HISS gives C on Hf's site near the interface of amorphous HfO2 on amorphous InGaZn4O7 (1.2 Å into the amorphous HfO2 from interface 1, at a site bonded to 5 O) (remark: one site in one model; a metastable level in HSE06; includes a wider rearrangement of the stack; involves a charge at which the stack's own anions bond to each other; the same calculation in HSE06 missed its lab check) a transition level above valence band of amorphous InGaZn4O7 (+2/+1) of 2.75 eV.
TASK predicts that W on Zn's site with added H near the interface of amorphous Al2O3 on amorphous InGaZn4O7 (0.0 Å into the amorphous Al2O3 from interface 1) (remark: one site in one model; the passivant doesn't stay bonded at the defect; its depth differs with its charge; the same calculation in HSE06 missed its lab check) has a transition level above valence band of amorphous InGaZn4O7 (+5/+4) of 1.02 eV and a transition level above valence band of amorphous InGaZn4O7 (+4/+3) of 1.23 eV.